V5Se2S2 (C2/m) | HSE06 hybrid DFT (remark: doubtful: it includes the strain energy of another functional's geometry) | energy relative to the composition-weighted average of V5Se4 and V5S4 in their I4/m forms: -2.827 meV per atom
V5Se3S (Cm) | HISS (remark: doubtful: it includes the strain energy of another functional's geometry) | energy relative to the composition-weighted average of V5Se4 and V5S4 in their I4/m forms: 3.409 meV per atom